β-silicon nitride, Ti on the Si site paired with the N vacancy (TiSi–VN), charge 0, spin 1/2, on the N site with 3 Si at a mean 1.73 Å, about Cs symmetry, nucleus: Si with 3 N at 1.75 Å, 2.77 Å from the atom with the most spin; DFT-HSE06 (remark: the isotropic part lacks core polarization); isotropic HFCC of ²⁹Si -129 MHz; A_dip(²⁹Si) (A∥ = A_iso + 2A_dip) -10.4 MHz
P42/nmc tetragonal HfO2 containing 6.25% indium and 6.25% niobium on the metal sites, fully relaxed, single Hf28In2Nb2O64 SQS; HSE06 on r2SCAN+rVV10 geometries (remark: the same calculation in r2SCAN+rVV10 missed its lab check; the tetragonal cell is distorted, and is tetragonal only on average); relative energy with respect to the ferroelectric Pca2_1 phase 55.5 meV per formula unit
2D MoS2 (one monolayer thick) after swapping 2.9 S atoms per square nanometre for F, reaction S(surface) + 1/2 F2(g) → F(surface) + 1/2 S2(g), lateral cell area of 1.40 nm²; r2SCAN+rVV10 (remark: not checked against measurements); mean ΔE_rxn from zero up to this coverage -0.02 eV
hydroxylated α-Al2O3(0001) (15.3 bridging OH per nm²) with adsorbed TiBr4, molecular adsorption, coverage 0.73 nm⁻²; r2SCAN+rVV10 (remark: not checked against measurements); E_slab+ads − E_slab − E_ads,free -1.51 eV
OH-terminated amorphous InGaZnO4 (6.9 OH nm⁻²), Al atom (bonded to 3 C, and to O of the surface) of intact adsorbed AlMe3, surface concentration Γ = 0.86 nm⁻²; r2SCAN ΔSCF on r2SCAN+rVV10 geometries (remark: not checked against measurements; one small patch, and a learned potential made the glass; the surface is metastable, as it has a lower form; at best metastable, as a reacted form is lower); EB(Al 2p3/2) − EB(Al 2p3/2, Al bonded to 3 C in gaseous AlMe3) -2.34 eV; initial-state part of the Al 2p3/2 shift (relative to Al bonded to 3 C in gaseous AlMe3) -1.15 eV; final-state (screening) part of the Al 2p3/2 shift (relative to Al bonded to 3 C in gaseous AlMe3) -1.19 eV
amorphous HfO2 surface with an OH density of 6.7 nm⁻², reaction Hf(NMe2)4 → HfC8H24N4(H)* (in which the surface's O-H bond parts, with what it took from the surface in brackets; Hf(NMe2)4 = tetrakis(dimethylamido)hafnium) at a full inhibitor layer of pyrrole (bound by pyrrole + OH* → C4H4N* + H2O; 3.3 per nm²), less one molecule per cell,, lateral cell area: 1.19 nm²; HSE06-D3(BJ)//r2SCAN+rVV10 (remark: not checked against measurements; from a constrained structure, not a true saddle; one patch of a glass that a learned potential made); apparent barrier (transition state vs. separated reactants) -1.65 eV; TS energy on the inhibited surface relative to that on the uninhibited surface, each at its best site 0.83 eV
a Si dangling bond (backed by three Si) near the interface of La-doped HfO2/SiO2 on Si(001), 0.7 Å into the Si from interface 1, the upper (001) face of Si against SiO2; DFT-HSE06 (remark: one site in one model; this method failed its lab check); thermodynamic transition level ε(+1/0) relative to the Si valence band maximum 0.02 eV; EC − Et (+1/0, Si) 1.11 eV; ε(+1/0) − E_VBM, a-SiO2 3.95 eV; EC − Et (+1/0, a-SiO2) 3.53 eV; ε(+1/0) − E_VBM, a-HfO2 2.36 eV; EC − Et (+1/0, a-HfO2) 3.19 eV
zinc-blende SiGe in F-43m, Cd on Si's site, an ordered alloy, net spin 2 μB at charge 0 and 1 μB at charge -1; DFT-HSE06 (remark: the spin is unsure; such energies were too low in their lab check); Eem for electron capture at q = 0 (vertical, if radiative) 0.70 eV; vertical hole photoionization energy of the defect in charge state 0 0.39 eV
quartz (silicon dioxide) in P3221, #154, F interstitial (F_i), charge 0, spin 1/2, about C1 symmetry, nucleus: Si with 4 O at 1.61 to 1.62 Å, 6.52 Å from the atom with the most spin; r2SCAN on HSE06 geometries (remark: the isotropic part lacks core polarization); isotropic HFCC of ²⁹Si -1.86 MHz; A_dip(²⁹Si) (A∥ = A_iso + 2A_dip) -0.26 MHz
bare (110) face of molybdenum, inhibitor layer of phenylphosphonic acid (bound by PhPO3H2 → PC6H6O3* + ½ H2), lateral cell area: 1.54 nm²; r2SCAN+rVV10 (remark: this method missed its lab check on layers' densities and losses); saturation coverage, until sites run out or further molecules gain over 2.0 eV less than the first 2.0 molecules per nm²
amorphous In-Zn-O with In:Zn = 1:1, In atom (bonded to 6 O; to 5 O without the defect; 3.38 Å from the defect) at an O vacancy (charge +2; the missing O was bonded to 4 In; nearest metals In at 1.8 Å, In at 2.3 Å, In at 2.7 Å, In at 2.7 Å and In at 3.4 Å); LAK on r2SCAN geometries (remark: such values missed their lab check, which had only other elements; a learned potential made the glass; the structure isn't a minimum in HSE06; includes a lasting rearrangement of the glass); ¹¹⁵In NQCC (C_Q) -260 MHz
amorphous In-Ga-Zn oxide (In:Ga:Zn = 2:1:2), O atom (of a hydroxyl; neighbours Ga at 1.88 Å (which has 4 O), Zn at 2.03 Å (4 O), Zn at 2.14 Å (6 O); H at 1.020 Å; 1.02 Å from the defect) at interstitial H (charge +1; as a hydroxyl; nearest metals Ga at 2.3 Å, Ga at 2.3 Å, Zn at 2.7 Å, In at 2.8 Å and Zn at 3.0 Å), 1 eV broadening, energy scale calibrated to ZnO's measured peak; LAK with a full core hole on r2SCAN geometries (remark: such values missed their lab check; a learned potential made the glass); O K-edge onset energy (σ = 0.25 Mb) 534.50 eV; O K-edge XAS intensity-weighted average energy (IWAE, 528–548 eV) 539.89 eV; X-ray absorption peak energy Ep (O K edge, 1st of 3 peaks) 536.5 eV; position of the 2nd of 3 oxygen K-edge absorption peaks 539.9 eV; position of the 3rd of 3 oxygen K-edge X-ray absorption peaks 547.1 eV
gaseous SnMe3(OSiMe3), name: trimethyl(trimethylsiloxo)tin; binary-encounter-Bethe (BEB) theory on Hartree-Fock orbitals with an ωB97M-V threshold (remark: not checked against measurements); σ_max (total electron-impact ionization) 25.5 Å²; electron energy at which the ionization cross section peaks 73 eV
gaseous In(O)Me⁻, doublet, anion of: methyloxoindium; ωB97X-D3(BJ); energy of zero-point vibrations 0.973 eV; harmonic wavenumber of the lowest-frequency vibration 69 cm⁻¹; highest ν_harm 3121 cm⁻¹
non-crystalline Y2O3 layer over a non-crystalline SiO2 underlayer, Y atom (bonded to 6 O at 2.17 to 2.42 Å; 5.1 Å into the amorphous Y2O3 from the interface) in a stack; DFT-HSE06 (remark: one small model of the interface); q_Y (IAO, ground state) 1.23 e
nickel disilicide, densely packed, square-faceted A step on the (111) facet, fluorite phase, stoichiometric step one trilayer high, modelled on the unreconstructed (113) vicinal surface with 5.5 Å wide terraces capped by a full Si–Ni–Si trilayer, edge termination favoured by PBEsol at midpoint chemical potentials, minimum coordination 5 at Si; DFT-PBEsol; step relaxation energy per period (unrelaxed minus relaxed) 185 meV; number of missing neighbors within 2.80 Å per step period, in excess of those of the terraces 2.67; step-edge repeat length 3.81 Å; step height h 3.11 Å
initially clean TiN(100) after adsorption of 22.4 H atoms per nm², reaction H(g) → H(surface), lateral cell area of 0.71 nm²; RPBE//r2SCAN+rVV10 (remark: not checked against measurements; a rebuilt layer, which a real surface needn't reach); mean ΔE_rxn from zero up to this coverage -2.16 eV
Ru(0001) surface, no adsorbates or surface termination groups, reaction Ta(NMe2)5 → Ta(NMe2)4* + NMe2* (dissociative adsorption), 1.01 nm² slab cell; RPBE//r2SCAN+rVV10 (remark: not checked against measurements); ΔE_ads before reaction (negative if bound) 2.52 eV; E_rxn at the most stable site found (product vs. separated reactants) 1.26 eV
Si in Fd-3m, Tl on Si's site at the extrinsic stacking fault on (111), charge -1; r2SCAN (VASP) (remark: not checked against measurements); segregation energy at the site closest to the fault plane (negative = bound) -0.023 eV; segregation energy at the lowest-energy site near the fault (negative = bound) -0.089 eV
Ir(100) with one Ir atom 1.8 Å below the surface replaced by Co; BEEF-vdW on rescaled rev-vdW-DF2 geometries (remark: the same calculation in rev-vdW-DF2 missed its lab check on pure metals; the real surface reconstructs, unlike this one; its moment differs between functionals, so its structure may too); formation energy of substitutional Co with respect to elemental solid Ir and ferromagnetic bulk Co 0.09 eV; ΔE_seg (this site minus the equivalent site at 3.8 Å depth) -0.09 eV
aqueous-phase C2H2O4, singlet, protonated at carboxyl O ×2; ligand, in any protonation state: oxalate; B3LYP-D4/C-PCM with no outer waters; O–H bond length of the H with the most positive partial charge 0.978 Å; zero-point energy correction 126.8 kJ/mol
uncovered, distorted (100) face of TaN in its cubic phase, Si atom (bonded to N and 3 C) of intact adsorbed SiMe3(NMe2), surface concentration Γ = 0.65 nm⁻²; PBEsol ΔSCF on r2SCAN+rVV10 geometries (remark: its lab check passed, but had no case like this; the thin slab distorts; the surface is metastable, as it has a lower form; the slab is probably too thin, so it may be 0.4 eV off; at best metastable, as a reacted form is lower; the hole is probably overscreened in this small cell); Si 2p3/2 BE (vs. EF, one-point calibration to experiment) 102.26 eV
bulk diffusion of Al in fcc Cu; DFT-PBEsol (remark: the same calculation in r2SCAN missed its lab check); Q = E_f + Em (E_f = 0 if no defect must form) 1.98 eV
the reaction W(CH3)3* → W(CH3)2* + CH3* on Si-terminated tetragonal WSi2(112); RPBE//rev-vdW-DF2 (remark: the saddle has no imaginary mode on a rigid slab; further bonds break past the saddle); intrinsic activation energy of the surface step, from the adsorbed reactant 0.27 eV